(111) Sc₆Sn₂O surface (Fm3̄m), d_slab = 10.2 Å by LDA -> D(E) averaged from about 0.2 eV below to about 0.2 eV above E_F 1.319 states/eV per atom
(111) Cs₂BiF₆ surface (Fm3̄m), d_slab = 5.4 Å by HSEsol (remark: doubtful: the average over energy may be far from the value at the Fermi level itself, and can even change the other way) -> D(E) averaged from about 0.2 eV below to about 0.2 eV above E_F 0.518 states/eV per atom
Zr3C2 (R-3m), (11-20) surface, 9.9 Å film by v2-sregTM -> D(E) averaged from about 0.2 eV below to about 0.2 eV above E_F 0.677 states/eV per atom
Sr2IrGe (Amm2), (110) surface, 9.5 Å film by HSE06 -> D(E) averaged from about 0.2 eV below to about 0.2 eV above E_F 0.415 states/eV per atom
Mg2HfGa5 (I4/mmm), (100) surface, 4.0 Å film by HSE06 -> D(E) averaged from about 0.2 eV below to about 0.2 eV above E_F 0.523 states/eV per atom
(112̄0) LuAgSn surface (P6₃mc), d_slab = 9.2 Å by SOGGA -> D(E) averaged from about 0.2 eV below to about 0.2 eV above E_F 0.262 states/eV per atom
(101̄0) LaPdIn surface (P6̄2m), d_slab = 6.6 Å by r²SCAN -> D(E) averaged from about 0.2 eV below to about 0.2 eV above E_F 0.672 states/eV per atom
ScZrSe (P4/nmm) by WC -> D(E) averaged from about 0.2 eV below to about 0.2 eV above E_F 0.912 states/eV per atom
(110) ordered Ta₀.₃₇₅Nb₀.₆₂₅ surface (P4/mmm), d_slab = 9.3 Å by PBEsol -> D(E) averaged from about 0.2 eV below to about 0.2 eV above E_F 1.291 states/eV per atom
Hf4C3 (R-3m) by PBEsol -> D(E) averaged from about 0.2 eV below to about 0.2 eV above E_F 0.347 states/eV per atom
Ag₃Te (Pm3̄m) by PBEsol -> D(E) averaged from about 0.2 eV below to about 0.2 eV above E_F 0.230 states/eV per atom, average v_F 10.43 10⁵ m/s
(010) CaAg₃Ga₃ surface (P2₁/m), d_slab = 8.7 Å by vdW-DF-C09 -> D(E) averaged from about 0.2 eV below to about 0.2 eV above E_F 0.419 states/eV per atom
(100) BaPd₄Ge₄ surface (I4/m), d_slab = 8.6 Å by PBEsol -> D(E) averaged from about 0.2 eV below to about 0.2 eV above E_F 0.338 states/eV per atom
RuRh₃, (100) film, around 8 angstroms thick, outermost ruthenium swapped out for iron by r²SCAN -> D(E) averaged from about 0.2 eV below to about 0.2 eV above E_F 1.233 states/eV per atom, DOS spin polarization near E_F 0.68 %, max. atomic spin moment m_s 3.481 Bohr magnetons
HfVS₂Se₂ (Cm), sheet, 1L by HSE06+D3(BJ) -> D(E) averaged from about 0.2 eV below to about 0.2 eV above E_F 0.186 states/eV per atom, DOS spin polarization near E_F 50.98 %, max. atomic spin moment m_s 1.546 Bohr magnetons
Hf2PtAu (P21/m), (100) surface, 10.2 Å film by r²SCAN (remark: doubtful) -> D(E) averaged from about 0.2 eV below to about 0.2 eV above E_F 0.559 states/eV per atom
(112̄0) Ti₂PBi surface (P6₃/mmc), d_slab = 5.4 Å by HSE06 -> D(E) averaged from about 0.2 eV below to about 0.2 eV above E_F 0.185 states/eV per atom
(110) ordered Hf₀.₂Zr₀.₈C surface (I4/mmm), d_slab = 7.0 Å by SG4 -> D(E) averaged from about 0.2 eV below to about 0.2 eV above E_F 0.185 states/eV per atom
(110) Zr₃AlN surface (Cmcm), d_slab = 12.8 Å by r²SCAN+SOC -> D(E) averaged from about 0.2 eV below to about 0.2 eV above E_F 0.736 states/eV per atom
(112̄0) vanadium aluminum carbide surface (R3m), d_slab = 4.3 Å by PBEsol -> D(E) averaged from about 0.2 eV below to about 0.2 eV above E_F 0.486 states/eV per atom
Cr₂Al (P3̄m1) by HSE06 -> D(E) averaged from about 0.2 eV below to about 0.2 eV above E_F 0.419 states/eV per atom, average v_F 5.781 10⁵ m/s
(0001) Cu₂Sn₃ surface (R3̄c), d_slab = 7.9 Å by PBEsol (remark: doubtful) -> D(E) averaged from about 0.2 eV below to about 0.2 eV above E_F 0.625 states/eV per atom
(100) MgHfZn surface (P4/nmm), d_slab = 4.8 Å by r²SCAN -> D(E) averaged from about 0.2 eV below to about 0.2 eV above E_F 0.285 states/eV per atom
In₂Au₂Sn (P2₁/m) by BEEF-vdW -> D(E) averaged from about 0.2 eV below to about 0.2 eV above E_F 0.337 states/eV per atom
(112̄0) ordered LaTe₀.₇₅S₀.₂₅ surface (R3̄m), d_slab = 10.9 Å by r²SCAN -> D(E) averaged from about 0.2 eV below to about 0.2 eV above E_F 0.768 states/eV per atom
(100) Ta₂Pt surface (I4/mcm), d_slab = 12.7 Å by LDA -> D(E) averaged from about 0.2 eV below to about 0.2 eV above E_F 0.996 states/eV per atom
Mg₂CdN₂ (I4/mmm) by r²SCAN -> D(E) averaged from about 0.2 eV below to about 0.2 eV above E_F 0.143 states/eV per atom
(100) LiCe₂O₃H surface (Immm), d_slab = 5.2 Å by PBEsol -> D(E) averaged from about 0.2 eV below to about 0.2 eV above E_F 1.456 states/eV per atom, DOS spin polarization near E_F 85.63 %, max. atomic spin moment m_s 0.743 Bohr magnetons
(010) La₂Cu₂O₅ surface (Pbam), d_slab = 10.4 Å by r²SCAN+D3(BJ) -> D(E) averaged from about 0.2 eV below to about 0.2 eV above E_F 0.302 states/eV per atom
(112̄0) PtNiAl₃ surface (P3m1), d_slab = 4.1 Å by PBEsol -> D(E) averaged from about 0.2 eV below to about 0.2 eV above E_F 0.663 states/eV per atom
Na₂TcI₆ (R3̄), sheet, 1L by rVV10 -> D(E) averaged from about 0.2 eV below to about 0.2 eV above E_F 1.527 states/eV per atom
MgCo₅Ga₄ (P4/mmm) by GAM -> D(E) averaged from about 0.2 eV below to about 0.2 eV above E_F 0.413 states/eV per atom